Calculated properties

monoclinic (P21/c) HfO2 with Al on 12.5% of the cation sites and F on 6.25% of the anion sites, stress-free, one quasi-random Hf28Al4O60F4 cell | r2SCAN+rVV10 (remark: not checked against measurements; a more distorted form of the stress-free polar phase is lower) | ΔE relative to the polar Pca2_1 phase -57.0 meV per formula unit
interstitial H in amorphous In-Ga-O with an In/Ga atomic ratio of 1/5, 180-atom sample no. 3, Fermi level at the conduction band minimum, against ½H2 | r²SCAN (remark: a learned potential made the glass; not checked against measurements; includes a lasting rearrangement of the glass) | lowest formation energy over all sites for a hydroxyl next to two trapped electrons at charge -1 0.55 eV
amorphous In-Ga-Zn oxide (In:Ga:Zn = 4:1:1), O vacancy (charge +1; the missing O was bonded to 3 In and 1 Zn; nearest metals In at 2.0 Å, In at 2.3 Å, Zn at 2.4 Å, In at 2.4 Å and Zn at 3.2 Å) | r²SCAN (remark: not checked against measurements; a learned potential made the glass; it may ionize in a larger cell; this form is never the stable one in HSE06) | standard deviation of the full EPR spectrum due to In, Ga and H hyperfine splittings 274.1 mT | standard deviation of the complete electron paramagnetic resonance line shape from hyperfine coupling to all indium, gallium and hydrogen nuclei but the single largest contributor 52.8 mT | spin participation ratio (as a fraction of a cell of about 170 atoms) 0.070
the reaction IrO(cod)* → Ir(cod)* + O* on Ir(211), cod: 1,5-cyclooctadiene | rev-vdW-DF2 (remark: this method missed its lab check) | barrier height from the adsorbed reactant to the transition state 0.33 eV
Ru (Fm-3m), shear displacement of 1/2[1-10] across the (111) slip plane | r²SCAN | Burgers vector magnitude of the slip 2.677 Å
SiO<sub>2</sub>(101) surface in the α-cristobalite phase with a silanol number of 4.9 OH/nm² (single silanols), etch step (*O)3SiF + MeOH(g) → (*O)2SiF(OCH3) + *OH (MeOH breaking the Si-O back bond), 1.63 nm² cell | r2SCAN+rVV10 | Si-O distance at the transition state (a bond that the reaction forms) 1.76 Å | O-H distance at the transition state (a bond that the reaction forms) 1.23 Å | scissile O–H bond length in the transition structure 1.18 Å | scissile Si–O bond length in the transition structure 1.88 Å | lower-bound value of the transition structure's imaginary frequency 899 cm-1
atomic fluorine adsorbed on molybdenum (110) with fluorine preadsorbed at 10.7 atoms/nm², 1.12 nm² cell | rev-vdW-DF2 (remark: the layer rearranges into a higher form than its reference, and a lower one may exist; the layer has a lower arrangement that the search missed) | net Bader charge of the adsorbate -0.69 e | ΔΦ<sub>ads</sub> 0.21 eV | wavenumber of the stiffest harmonic adsorbate mode 378 cm-1
HfZrO<sub>4</sub> (Pc), N replacing O, polar orthorhombic phase, Hf and Zr in alternate (001) planes, charge +2, spin 1/2, on the O site with 2 Hf and 1 Zr at a mean 2.11 Å, about C1 symmetry, nucleus: O with 2 Hf at 2.12 to 2.28 Å and 2 Zr at 2.16 to 2.20 Å, 2.52 Å from the atom with the most spin | PBEsol on HSE06 geometries | isotropic ¹⁷O HFCC -4.95 MHz | b(¹⁷O) in A∥ = a + 2b -2.93 MHz | ¹⁷O C<sub>Q</sub> -1.43 MHz | net unpaired spin inside the atomic Voronoi polyhedron 0.016 electrons